trigonal KNaTeO₃·3H₂O in P31c, trigonal / r2SCAN meta-GGA / root mean square atomic displacement (Te, ∥ c, 298 K) 0.104 Å / root mean square atomic displacement (Te, ⊥ c, 298 K) 0.110 Å / root mean square atomic displacement (O, ∥ c, 298 K) 0.144 Å / root mean square atomic displacement (O, ⊥ c, 298 K) 0.138 Å